Simulation summary

crystal  symmetry  system  functional  result
RuPd4AlI2  #139  -  PBE+D3(BJ)  lattice parameter a 3.904 Å; lattice parameter c 20.61 Å
PbSi3C3Sn  R3m  -  rev-vdW-DF2  DOS near E_F (about ±0.2 eV) 0.218 states/eV per atom
AlNO4  P21  (100) surface, 11.6 Å film  DFT-HSE06  valence band maximum below the vacuum level 8.69 eV
SiGe7  #156  In_Si defect, substitution level 1/4  GFN1-xTB (tight binding)  calculated energy of the lowest unoccupied state relative to the highest occupied state 0.000 eV
CoP  -  (001)-oriented film, t ≈ 11 Å, outermost P atoms replaced with B  DFT-PBEsol  DOS near E_F (about ±0.2 eV) 0.534 states/eV per atom
half-Heusler YPtBi  -  Si_Bi defect, substitution level 1/8  DFT-PBE  ΔE_sub 0.41 eV
ZrSn3S8  #10  two-dimensional (2D) nanosheet, 1L  PBE+D3(BJ)  enthalpy of formation -0.69 eV per atom
ZrTiMoN3  Pm  -  DFT-r2SCAN  average volume per atom 10.6 Å³ per atom
Y3Hf3CoHg2  #38  neutral Co_Hg defect, 27-atom supercell, referenced to the pure elements  PET-OMat-S (machine-learned potential)  formation enthalpy 0.55 eV
MgZn3O4  Cm  Al substituting for Zn (site 2 of 3), 1 in 12  DFT-PBE  lattice parameter a 11.96 Å; b lattice parameter 3.289 Å; lattice parameter c 5.673 Å; ⟨d_NN⟩ (dopant site, 4-fold coordination) 1.820 Å; atomic volume change ΔΩ/Ω_0 -0.056 %
IrRh5 (100)  #12  thickness t = 19.9 Å  DFT-PBE  DOS near E_F (about ±0.2 eV) 1.422 states/eV per atom
CoNiSi (110)  #216  thickness t = 7.6 Å  DFT-PBE  vacuum work function 4.53 eV